Computed values

Zn₃Pd₂Hf₂ (C2/m) / r2SCAN / electric field gradient (EFG) V_zz at hafnium nuclei: -6.40 ×10²¹ V/m² / Hf-site field-gradient asymmetry parameter: 0.01 / absolute value of eQV_zz/h at the hafnium nucleus: 522 MHz / frequency of the uppermost Hf NQR line: 112 MHz / electric field gradient (EFG) V_zz at palladium nuclei: -4.58 ×10²¹ V/m² / Pd-site field-gradient asymmetry parameter: 0.84
MnAgKCl₄ (P2₁/m) / r²SCAN+U+rVV10 / electric field gradient (EFG) V_zz at manganese nuclei: 2.94 ×10²¹ V/m² / Mn-site field-gradient asymmetry parameter: 0.62 / absolute value of eQV_zz/h at the manganese nucleus: 23.4 MHz / frequency of the uppermost Mn NQR line: 6.61 MHz